{"compound": "corundum (aluminum oxide)", "system": "La substituting for Al neighboring Y substituting for Al, charge +2, spin 1, about C1 symmetry, nucleus: Al with 5 O at 1.78 to 2.01 Å, 2.28 Å from the atom with the most spin", "method": "PBEsol on HSE06 geometries", "quadrupole coupling eQVzz/h of ²⁷Al [MHz]": 7.37, "net spin on the atom (in its Voronoi cell) [electrons]": -0.002}
{"compound": "wurtzite aluminum nitride", "system": "Hf substituting for Al neighboring O substituting for N, charge -1, spin 1/2, about Cs symmetry, nucleus: Al with 4 N at 1.86 to 1.90 Å, 3.32 Å from the atom with the most spin, mean of 2 alike", "method": "PBEsol on HSE06 geometries", "remark": "the sign means little, as η is near 1", "quadrupole coupling eQVzz/h of ²⁷Al [MHz]": -1.76}